Simulation summary

SevenNet-l3i5 (machine-learned potential) predicts that VCsBr$_{3}$ [P6$_{3}$/mmc, no. 194] (ε$_{biax}$ = +4.5% in the (10-10) plane, all other strains zero) (remark: not the ground state; without LO-TO splitting) has a highest phonon wavenumber at q = 0 (without LO–TO splitting) of 206 cm⁻¹.
DFT (PBEsol) gives Ga$_{2}$PSb [P-4m2, no. 115] (biaxial ε$_{∥}$ = +2%, (001) plane) (remark: without LO-TO splitting) a highest phonon wavenumber at q = 0 (without LO–TO splitting) of 310 cm⁻¹.
PET-OMat-S (machine-learned potential) predicts that WP [P-6m2] (-3% biaxial strain in the (0001) plane) (remark: without LO-TO splitting) has a highest phonon wavenumber at q = 0 (without LO–TO splitting) of 393 cm⁻¹.
DFT (PBEsol) predicts that AlBNAs [R3m, no. 160] (biaxial ε$_{∥}$ = -2.25%, (10-10) plane) (remark: without LO-TO splitting) has a highest phonon wavenumber at q = 0 (without LO–TO splitting) of 891 cm⁻¹.
PET-OMat-S (machine-learned potential) predicts that MoW$_{2}$VSi$_{8}$ [Cmmm, no. 65] (remark: without LO-TO splitting) has a highest phonon wavenumber at q = 0 (without LO–TO splitting) of 437 cm⁻¹.
DFT (r2SCAN) predicts that NbSi [Cmmm, no. 65] (remark: without LO-TO splitting) has a highest phonon wavenumber at q = 0 (without LO–TO splitting) of 410 cm⁻¹.
DFT (PBEsol) gives Ti$_{2}$CaSrO$_{6}$ [I-42m, no. 121] (remark: without LO-TO splitting) a highest phonon wavenumber at q = 0 (without LO–TO splitting) of 817 cm⁻¹.
DFT (PBEsol) gives L12 FeNi$_{3}$ (external pressure of 7.5 GPa) (remark: without LO-TO splitting) a highest phonon wavenumber at q = 0 (without LO–TO splitting) of 307 cm⁻¹.
Stillinger-Weber (force field) gives Hg$_{2}$SSe [P-4m2, no. 115] (remark: without LO-TO splitting) a highest phonon wavenumber at q = 0 (without LO–TO splitting) of 338 cm⁻¹.
RPBE predicts that NaKI$_{2}$ [R-3m, no. 166] (remark: without LO-TO splitting) has a highest phonon wavenumber at q = 0 (without LO–TO splitting) of 135 cm⁻¹.
MACE-MPA-0 (machine-learned potential) gives L12 Zn$_{3}$Ti [Pm-3m, no. 221] (remark: without LO-TO splitting) a highest phonon wavenumber at q = 0 (without LO–TO splitting) of 222 cm⁻¹.
DFT (PBE) predicts that Ba$_{2}$NI [R-3m, no. 166] (remark: without LO-TO splitting) has a highest phonon wavenumber at q = 0 (without LO–TO splitting) of 318 cm⁻¹.